{"formula": "4H-SiC", "sg": "P6_3mc", "case": "Ni(i) center, 4H polytype, charge +2, spin 1, about C3v symmetry, nucleus: C with 4 Si at 1.91 to 1.98 Å and 1 Ni at 2.09 Å, 2.09 Å from the atom with the most spin, mean of 3 alike", "xc": "DD-PBE0 on HSE06 geometries", "isotropic ¹³C hyperfine coupling a [MHz]": 16.8, "axial ¹³C hyperfine coupling b (A∥ = a + 2b) [MHz]": 4.13, "net spin on the atom (in its Voronoi cell) [electrons]": 0.057}